First-principles data

PBEsol predicts that tetragonal Mo₅Ta₂Ti (#139) (ε_[110] = -0.8%, uniaxial) has a density of states within about 0.2 eV of the Fermi level of 0.740 states/eV per atom, an energy relative to the unstrained cell of 0.609 meV/atom and a uniaxial stress, positive in tension of -1.545 GPa.

PBEsol gives tetragonal Nb₂BaSrO₆ (#123) a density of states within about 0.2 eV of the Fermi level of 0.249 states/eV per atom.